Crystal, Space group, System, Functional, Surface energy σ [J m⁻²]
BiMg9In15Sn7N32, Cm, (100) surface, r2SCAN, 1.3
Ti3P(001), Cmcm, -, PBEsol, 2.4
Ta3Re3Co2B(20-21), P-62m, -, r2SCAN, 3.2
NbV2W7, P2/m, (101) surface, r2SCAN, 3.6
ErZrIr6(113), P4/mmm, -, r2SCAN, 2.4
ErIr2Pt(210), P4/mmm, -, PBEsol, 2.1
TmNi2RuBe2(041), Cmmm, spin-restricted, r2SCAN, 2.3
ThNi2RuBe2(201), Cmmm, spin-restricted, r2SCAN, 2.0